Calculated properties

formula	space group	system	functional	electron affinity [eV]	measured
zinc-blende GaN	F-43m	(110) surface, 14.6 Å film	DFT-r2SCAN	4.0	GaN (P63mc): electron affinity 4.1 eV (n-type)
SnSb₂Te₄	#166	sheet, 2 layers	DFT-HSE06	4.3	-